Simulation summary

Within HSE06, SrLi2SiO4 (P3121) is found to have an electronic permittivity of 2.76, a refractive index of 1.66, a birefringence of 0.005, a reflectance below the gap of 0.062 and an electronic polarisability of 7.96 Å³ per formula unit.
Within r²SCAN, LaCN2F (Cmcm) is found to have an electronic permittivity of 4.04, an ionic permittivity of 10.4, a refractive index of 2.01, a birefringence of 0.361, a reflectance below the gap of 0.113 and an electronic polarisability of 7.97 Å³ per formula unit.
Within r2SCAN+U and HSE06, MnAg2TeO6 (R3) is found to have an electronic permittivity of 5.10, an ionic permittivity of 6.70, a refractive index of 2.26, a birefringence of 0.170, a reflectance below the gap of 0.149 and an electronic polarisability of 17.6 Å³ per formula unit.
Within HSE06, CsCl-type KI is found to have an electronic permittivity of 3.12, a refractive index of 1.77, a birefringence of 0.000, a reflectance below the gap of 0.077 and an electronic polarisability of 7.53 Å³ per formula unit. Experiment gives KI (cubic, Fm-3m) an electronic permittivity of 2.7 and a refractive index of 1.667 (at 589 nm).
Within HSE06, Hf3TiO8 (P-1) is found to have an electronic permittivity of 4.66, a refractive index of 2.16, a birefringence of 0.090, a reflectance below the gap of 0.135 and an electronic polarisability of 17.5 Å³ per formula unit.
Within HSE06, calcium hafnium oxide (Ca2Hf3O8) (C2/m) is found to have an electronic permittivity of 3.41, a refractive index of 1.85, a birefringence of 0.168, a reflectance below the gap of 0.088 and an electronic polarisability of 19.5 Å³ per formula unit.
titanium tin oxide (Ti3SnO8) (P2) was studied in r²SCAN, where its electronic permittivity equals 5.88, its ionic permittivity equals 38.3, its refractive index equals 2.42, its birefringence equals 0.170, its reflectance below the gap equals 0.173 and its electronic polarisability equals 18.9 Å³ per formula unit.
Within r2SCAN and r2SCAN+rVV10, C6H4CdN4S2 (P21/m) is found to have an electronic permittivity of 3.18, an ionic permittivity of 1.95, a refractive index of 1.78, a birefringence of 0.324, a reflectance below the gap of 0.079 and an electronic polarisability of 23.1 Å³ per formula unit.
Ba3Ag2Te4 (C2/m) was studied in HSE06, where its electronic permittivity equals 6.80, its refractive index equals 2.61, its birefringence equals 0.059, its reflectance below the gap equals 0.199 and its electronic polarisability equals 48.8 Å³ per formula unit.
C6H26As2Mn3N8S6 (P-1) was studied in r2SCAN+rVV10 and HSE06, where its electronic permittivity equals 3.57, its ionic permittivity equals 2.96, its refractive index equals 1.89, its birefringence equals 0.131, its reflectance below the gap equals 0.095 and its electronic polarisability equals 59.3 Å³ per formula unit.
Within HSE06, lanthanum copper tin selenide (La3CuSnSe7) (P63) is found to have an electronic permittivity of 7.62, a refractive index of 2.76, a birefringence of 0.026, a reflectance below the gap of 0.219 and an electronic polarisability of 51.6 Å³ per formula unit.
Mo2ScO7F (P2/c) was studied in r²SCAN, where its electronic permittivity equals 4.30, its ionic permittivity equals 11.1, its refractive index equals 2.07, its birefringence equals 0.215, its reflectance below the gap equals 0.122 and its electronic polarisability equals 18.0 Å³ per formula unit.
HgLiPO4 (P-421m) was studied in HSE06, where its electronic permittivity equals 3.12, its refractive index equals 1.77, its birefringence equals 0.134, its reflectance below the gap equals 0.077 and its electronic polarisability equals 8.47 Å³ per formula unit.
sodium indium oxide (NaInO2) (R-3m) was studied in HSE06, where its electronic permittivity equals 3.43, its refractive index equals 1.85, its birefringence equals 0.206, its reflectance below the gap equals 0.089 and its electronic polarisability equals 5.28 Å³ per formula unit.
lithium niobium fluoride (Li2NbF6) (P-31m) was studied in r2SCAN and HSE06, where its electronic permittivity equals 2.29, its ionic permittivity equals 5.57, its refractive index equals 1.51, its birefringence equals 0.010, its reflectance below the gap equals 0.042 and its electronic polarisability equals 6.95 Å³ per formula unit.
V6O5F19 (Cm) was studied in r2SCAN+U+rVV10 and HSE06, where its electronic permittivity equals 2.96, its ionic permittivity equals 12.3, its refractive index equals 1.72, its birefringence equals 0.075, its reflectance below the gap equals 0.070 and its electronic polarisability equals 33.6 Å³ per formula unit.
SnGeSe2 (Pmc21) was studied in HSE06, where its electronic permittivity equals 13.7, its refractive index equals 3.70, its birefringence equals 0.195, its reflectance below the gap equals 0.330 and its electronic polarisability equals 19.6 Å³ per formula unit.
zinc indium telluride (Zn5In2Te8) (I-4m2) was studied in r2SCAN and r2SCAN+rVV10, where its electronic permittivity equals 8.42, its ionic permittivity equals 3.23, its refractive index equals 2.90, its birefringence equals 0.019, its reflectance below the gap equals 0.238 and its electronic polarisability equals 78.1 Å³ per formula unit.
Within HSE06, AgPS3 (C2/m) is found to have an electronic permittivity of 5.20, a refractive index of 2.28, a birefringence of 0.278, a reflectance below the gap of 0.152 and an electronic polarisability of 15.5 Å³ per formula unit.
Within r2SCAN and r2SCAN+rVV10, the Ba-Ag-Bi compound Ba2AgBi (Fm-3m) is found to have an electronic permittivity of 25.7, an ionic permittivity of 12.5, a refractive index of 5.07, a birefringence of 0.000, a reflectance below the gap of 0.449 and an electronic polarisability of 30.9 Å³ per formula unit.
dehydroxylated pyrophyllite (Al2Si4O11) (P-1) was studied in HSE06, where its electronic permittivity equals 2.33, its refractive index equals 1.53, its birefringence equals 0.028, its reflectance below the gap equals 0.043 and its electronic polarisability equals 15.9 Å³ per formula unit.
Within HSE06, copper magnesium zinc oxide (CuMg6ZnO8) (P4/mmm) is found to have an electronic permittivity of 3.59, a refractive index of 1.89, a birefringence of 0.052, a reflectance below the gap of 0.095 and an electronic polarisability of 16.5 Å³ per formula unit.
Within HSE06, Ba2LiB5O10 (P21/m) is found to have an electronic permittivity of 2.73, a refractive index of 1.65, a birefringence of 0.035, a reflectance below the gap of 0.061 and an electronic polarisability of 18.3 Å³ per formula unit.
Ag2AsOF5 (Imm2) was studied in HSE06, where its electronic permittivity equals 2.23, its refractive index equals 1.49, its birefringence equals 0.036, its reflectance below the gap equals 0.039 and its electronic polarisability equals 10.7 Å³ per formula unit.